Computed values

Compound, Space group, Case, Functional, Remark, Ionization energy [eV], experimental value
hexagonal-diamond germanium, -, "(0001) facet, slab thickness 13.4 Å, H-passivated", rSCAN, -, 4.50, -
scheelite zirconium germanate, -, "(0 0 1) facet, d_slab = 5.3 Å", PBEsol, -, 7.41, -
Ge5Si, "P3m1, no. 156", "(11-20) facet, slab thickness 8.1 Å, H-passivated", BLYP, -, 4.36, -
zinc oxide, "P4_2/mnm, no. 136", "(1 0 0) facet, d_slab = 8.3 Å", r²SCAN+D3(BJ), -, 5.70, "ZnO (P63mc): ionisation energy = 7.3 eV (n-type, depends on adsorbed gases)"
4H-tin disulfide, -, "isolated sheet, 3 layers thick", PBE+D3, -, 6.65, SnS2 (P-3m1): ionisation energy = 6.54 eV
Ag2BrCl, "R-3m, no. 166", "(11-20) facet, d_slab = 5.9 Å", PBE+D3(BJ), -, 5.43, -
Pb2SeSnTe2, "P-3m1, no. 164", "(10-10) facet, d_slab = 11.5 Å", HSE06, -, 4.64, -
Ga2NAs, R3m, "(11-20) surface, 7.3 Å film", PBE, -, 4.91, -
Pb3S2Se, P-3m1, "(11-20) surface, 4.2 Å film", HSE06, -, 5.23, -
As2Ga3Sb, "Imm2, no. 44", "(1 0 0) facet, d_slab = 8.3 Å", PBEsol, -, 4.84, -
zinc-blende GeSi, "F-43m, no. 216", "(1 1 0) facet, slab thickness 13.7 Å, H-passivated", PBEsol, -, 4.41, -
Sb2Te3, Pnma, "sheet, 2 layers", MS2, -, 4.68, -
tetragonal hafnia, -, "(1 0 0) facet, d_slab = 3.6 Å", HSE06@PBE, -, 7.37, -
BrCs3I2, "P4/mmm, no. 123", "(1 1 0) facet, d_slab = 12.5 Å", PBEsol, -, 5.08, -
FNSrZn, "P4/nmm, no. 129", "(1 0 0) facet, d_slab = 5.5 Å", AM05, -, 3.19, -
K4HfCS6, Imm2, "(010) surface, 17.0 Å film", r2SCAN, -, 4.77, -
InAl2Sb3, P3m1, "(11-20) surface, 6.7 Å film", r2SCAN, -, 5.06, -
CdZnO2, Cm, "(010) surface, 5.1 Å film", PBEsol, -, 5.88, -
aluminum monotelluride, -, isolated sheet, PBE0@PBE, -, 5.53, -
AlSb, F-43m, "(110) surface, 8.8 Å film", r2SCAN, -, 5.12, "ionisation energy = 5.22 eV (single crystal, (110) face, 2e+17 carriers per cm³, 300 K, p-type, photoemission threshold)"
Mo2S3Se, "Pm, no. 6", "isolated sheet, 1L", r²SCAN+D3(BJ), doubtful, 5.76, -
tetragonal strontium carbide, -, "(1 1 0) facet, d_slab = 11.6 Å", r²SCAN+D3(BJ), -, 4.82, -
Pb2SSe, "R-3m, no. 166", "(11-20) facet, d_slab = 8.5 Å", HSE06, -, 5.03, -
C3GeSn4, "P3m1, no. 156", "(11-20) facet, d_slab = 7.5 Å", PBE, -, 4.57, -